Compound  Space group  System  Method  Result  experiment
YCoC2  Amm2  (100) surface, no spin  DFT-r2SCAN  workfunction 2.3 eV  -
cubic Ta24W7Fe  Fm-3m, #225  -  DFT-r2SCAN  magnetic moment 0.0 Bohr magnetons per atom  -
CaMgAu  Pnma  -  DFT-r2SCAN  volume per atom 24 Å³/atom  -
orthorhombic U3Fe2Si7  Cmmm, #65  -  DFT-r2SCAN  density ρ 8.60 g/cm^3; formation energy ΔEcp relative to the most competing phases -3 meV per atom; E_coh per atom 5.30 eV atom⁻¹; total DOS at the Fermi energy 0.40 per eV per atom  density = 8.6 g/cm³ (X-ray density, X-ray diffraction)